Simulation summary

hydroxylated monoclinic HfO$_2$($\bar{1}$11) surface (2.3 terminal OH/nm², 2.3 bridging OH/nm²), F atom (bonded to Cl) of intact adsorbed ClF3, adsorbed at a surface density of 0.76 × 10¹⁴ per cm² by PBEsol ΔSCF on r2SCAN+rVV10 geometries (remark: not checked against measurements; partly dissociated, with a bond stretched by over 18%; at best metastable, as a reacted form is lower; less sure, as electrons probably drifted into a level that the hole pulls down) => F 1s binding energy shift vs. Cl-bonded F in gaseous ClF$_3$ (F–Cl bond length 1.61 Å) -5.47 eV